Simulation summary

When the neutral silicon vacancy (Vac_Si) in V₅Ga₂Si [Fmmm, orthorhombic] (32-atom cell, from the pure elements) is calculated with LDA (remark: doubtful: it includes the strain energy of another functional's geometry), the energy of formation is 5.06 eV.